Calculated properties

formula  system  theory  remark  result
amorphous In-Ga-Zn oxide (In:Ga:Zn = 4:2:3)  Zn atom (with a share of the trapped electrons; neighbours O at 1.94, 2.07 and 2.08 Å; nearest metal In at 2.78 Å; 2.22 Å from the defect) at an O vacancy holding one H (charge -1; as H on metal; the missing O was bonded to 2 In and 2 Zn; nearest metals In at 2.1 Å, Zn at 2.2 Å, Zn at 2.3 Å, In at 2.4 Å and In at 2.8 Å)  DFT (r2SCAN)  a learned potential made the glass; it may ionize in a larger cell; metals trap two of the electrons, and in HSE06 such forms are almost never as stable as charge +1  increase in s-electron count within the atomic sphere relative to the same atom without the defect 0.06
SiH₃N(CH₃)₂* → N(CH₃)₂* + SiH₃* reaction on silicon-terminated IrSi(011) (axes b < a < c)  -  RPBE//rev-vdW-DF2  a pose with a barely broken bond is lower; it probably has a faster way to split; only an estimate, as no saddle converged  activation energy from the adsorbed reactant 0.20 eV
reaction Ru(cod)(CO)3* → Ru(cod)(CO)2* + CO* on Ru(0001)  cod: 1,5-cyclooctadiene  harmonic transition-state theory on RPBE//rev-vdW-DF2  the saddle is mainly another motion than the bond's breaking  log10 of the backward rate constant in site⁻¹ s⁻¹ at 300 °C and unit coverages 5.0; common logarithm of the reaction probability per molecule striking the surface from the gas at 300 °C 0.0
the gas-phase reaction SiH2Cl2 + NH3 → SiH2Cl(NH2) + HCl  -  transition-state theory on ωB97M(2)//PBE0-D3(BJ)  not checked against measurements; the barrier from the reactants' complex may be much higher  log10(k_obs/s⁻¹) under pseudo-first-order conditions, 100 Pa co-reactant, 200 °C -2.4; log10(k_obs/s⁻¹) under pseudo-first-order conditions, 100 Pa co-reactant, 300 °C -1.6; log10(k_obs/s⁻¹) under pseudo-first-order conditions, 100 Pa co-reactant, 400 °C -1.0
Sb_Ta in TaSi₂(10-12) (Si-terminated, site depth 1.2 Å)  Sb does not stay on-site when relaxed  rev-vdW-DF2  -  h_Sb above the clean-surface top atomic plane 0.26 Å; Sb displacement from the ideal lattice site 1.72 Å; Sb–Si nearest-neighbour distance 2.66 Å; Sb–Ta nearest-neighbour distance 2.98 Å; QTAIM charge of Sb 0.01 e; maximum host-atom displacement 0.99 Å
conversion of [Ta(C₂O₄)(OH)₃(H₂O)] to [TaO(C₂HO₄)(C₂O₄)(H₂O)₂] in water with uptake of C₂H₂O₄ and release of H₂O  ligand, in any protonation state: oxalate  PBE0-D3(BJ)/SMD//B3LYP-D4 with no outer waters  not checked against measurements, and ωB97M-V/SMD's mean absolute error on binding constants is 8.1 log units  log K_eq at 25 °C -3.8
one Ti atom on free-standing monolayer 1H-MoS2 with three empty S columns about one ring  where it lands  r2SCAN+rVV10  -  atoms-in-molecules (AIM) charge on Ti 1.15 e; Hirshfeld spin moment of Ti 0.16 μ_B; total spin magnetic moment 0 μ_B; nearest-neighbour Ti–Mo distance 2.51 Å; nearest-neighbour Ti–S distance 2.53 Å
substitutional Cl on the Si site 4.6 Å below the Si/Ti-terminated C54-TiSi₂(131) surface  lattice parameters a < b < c  r2SCAN+rVV10 on rescaled rev-vdW-DF2 geometries  the same calculation in rev-vdW-DF2 missed its lab check on pure metals  formation energy of substitutional Cl on the Si site relative to HCl(g) − 1/2 H₂(g) and Si(s) 1.73 eV